Within AK13, Ca₃Zn₃S₅Se [P3m1] is found to have a direction-averaged optical dielectric constant of 3.970, a n_avg (long-wavelength limit, mean over directions) of 1.992 and a signed birefringence (nε − nω) of -0.086. Cs₂CaS₂ [Ibam] was studied in HSE06 hybrid DFT, where its density ρ equals 3.204 g cm⁻³, its average nearest-neighbor distance equals 3.017 angstrom, its lattice parameter a equals 7.778 angstrom, its b-axis lattice constant equals 13.78 angstrom, its c equals 7.157 angstrom and its average distance d_avg from S to the 2 nearest atoms equals 2.720 angstrom. Within DFT (PBEsol), Pd₃Ag [Pmm2] is found to have a lattice parameter a of 2.736 angstrom, a b-axis lattice constant of 4.584 angstrom, a c of 4.806 angstrom, a density ρ of 11.77 g cm⁻³ and an average nearest-neighbor distance of 2.736 angstrom. SrHfPt [P4/nmm] was studied in MS0, where its atomic volume equals 26.9 Å³/atom. Within DFT (PBEsol), InGa3AsSb3 [R3m] is found to have an electronic density of states near the Fermi level (within about 0.2 eV) of 0.062 states/eV per atom. Within AM05, A15 V₃Sb is found to have an electronic density of states near the Fermi level (within about 0.2 eV) of 0.668 states/eV per atom. Within SCAN, RbCl₂F [P4/mmm] (uniaxial strain ε = +0.5% along [100]) is found to have an atomic volume of 26.6 Å³/atom. Ba2MnO3 [Immm] (on the lattice of Sr2MnO3) was studied in r2SCAN meta-GGA, where its average nearest-neighbor distance equals 2.122 angstrom and its mean Ba-site bond distance (CN = 7) equals 2.622 angstrom.